{"compound": "gaseous Mn(CF3)(CO)5", "system": "name: pentacarbonyl(trifluoromethyl)manganese", "method": "ωB97M-V//ωB97X-D3(BJ)", "Mn 3d weight in the excess-electron MO of the fragmented anion [%]": 45, "C 2p weight in the excess-electron MO of the fragmented anion [%]": 28, "O 2p weight in the excess-electron MO of the fragmented anion [%]": 14, "C 2s weight in the excess-electron MO of the fragmented anion [%]": 6, "contribution from outside the free atoms' occupied shells to the added electron's orbital in the fragmented anion [%]": 5, "r.m.s. radius of the captured electron's orbital in the anion after dissociation [angstrom]": 1.8}